Computed values

| compound | case | theory | remark | segregation energy from the sixth atomic layer to an adatom's place (negative if favourable) [eV] | segregation energy from the sixth atomic layer to the second atomic layer (negative if favourable) [eV] | segregation energy from the sixth atomic layer to the fourth atomic layer (negative if favourable) [eV] |
|---|---|---|---|---|---|---|
| clean (2×2)-reconstructed AlN(000-1) with aluminum adatoms | neutral B atom on Al's site, 1.00 nm² simulation cell | HSE06-D3(BJ)//r2SCAN+rVV10 | r2SCAN+rVV10 missed its lab check | -1.76 | -0.98 | -0.14 |